When the Ga–Cl complex (Ga_Si–Cl_C) in 4H-carborundum (4H polytype, charge +1, Cs symmetry, atom: the defect's Cl, with 3 Si and 1 Ga as neighbours) is calculated with DFT (r2SCAN), the single-atom (Einstein) wavenumber (stiffest axis, with all other atoms held) is 310 cm-1, the single-atom (Einstein) wavenumber (middle axis, with all other atoms held) is 302 cm-1 and the single-atom (Einstein) wavenumber (softest axis, with all other atoms held) is 266 cm-1.

We ran RPBE at r2SCAN's lattice on the Ti–P complex (Ti_Hf–P_Si) in hafnon (hafnium(IV) silicate) (charge -3, C1 symmetry, atom: the defect's P, with 3 O and 1 Si as neighbours) and found that its single-atom (Einstein) wavenumber (stiffest axis, with all other atoms held) is 634 cm-1.

When the C–Be complex (C_B–Be_B) in h-boron nitride (at the measured lattice, charge -1, Cs symmetry, atom: the defect's C, with 3 N as neighbours) is calculated with DFT (PBEsol), the single-atom (Einstein) wavenumber (stiffest axis, with all other atoms held) is 1201 cm-1.

We ran PBEsol at r2SCAN's lattice on S incorporated on the O sublattice in alpha-aluminum(III) oxide (R-3c, #167) (charge 0, C2 symmetry, atom: the defect's S, with 4 Al as neighbours) and found that its single-atom (Einstein) wavenumber (stiffest axis, with all other atoms held) is 579 cm-1.

When the vacancy–N complex (V_W–N_S) in 2H-tungsten(IV) sulfide (2H polytype, at the measured lattice, charge 0, Cs symmetry, atom: the defect's N, with 1 S and 2 W as neighbours) is calculated with DFT (r2SCAN), the single-atom (Einstein) wavenumber (stiffest axis, with all other atoms held) is 621 cm-1, the single-atom (Einstein) wavenumber (middle axis, with all other atoms held) is 476 cm-1 and the single-atom (Einstein) wavenumber (softest axis, with all other atoms held) is 311 cm-1.

When Al on La's site next to interstitial H in hexagonal La2O3 (P-3m1) (charge +1, C1 but nearly Cs symmetry, atom: the defect's Al, with 4 O as neighbours) is calculated with DFT (r2SCAN), the single-atom (Einstein) wavenumber (stiffest axis, with all other atoms held) is 524 cm-1, the single-atom (Einstein) wavenumber (middle axis, with all other atoms held) is 498 cm-1 and the single-atom (Einstein) wavenumber (softest axis, with all other atoms held) is 468 cm-1.

We ran DFT (r2SCAN) on the H–N complex (H_i–N_O) in magnesium monoxide (charge +1, Cs but nearly C3v symmetry, atom: the defect's N, with 1 H and 6 Mg as neighbours) and found that its single-atom (Einstein) wavenumber (stiffest axis, with all other atoms held) is 948 cm-1, its single-atom (Einstein) wavenumber (middle axis, with all other atoms held) is 437 cm-1 and its single-atom (Einstein) wavenumber (softest axis, with all other atoms held) is 397 cm-1.

We ran DFT (r2SCAN) on the N–B complex (N_O–B_Si) in sinoite (disilicon dinitride oxide) (charge +2, C1 symmetry, atom: the defect's N, with 1 N and 1 B as neighbours) (remark: the ground state's spin is unsure) and found that its single-atom (Einstein) wavenumber (stiffest axis, with all other atoms held) is 1034 cm-1, its single-atom (Einstein) wavenumber (middle axis, with all other atoms held) is 673 cm-1 and its single-atom (Einstein) wavenumber (softest axis, with all other atoms held) is 459 cm-1.